DFT results

Calculations on an In atom (bonded to 5 O; 3.23 Å from the defect) at interstitial H (charge -1; as H on metal; nearest metals In at 1.8 Å, In at 2.1 Å, Zn at 2.2 Å, Zn at 2.8 Å and Ga at 3.0 Å) in a-In–Ga–Zn–O with cation ratio In:Ga:Zn = 4:1:1 with LAK on r2SCAN geometries (remark: such values missed their lab check, which had only other elements; a learned potential made the glass; the structure isn't a minimum in HSE06; usually not the lowest form at this charge; the sign means little, as η is near 1) yield a ¹¹⁵In NMR quadrupolar coupling parameter C_Q of 164 MHz.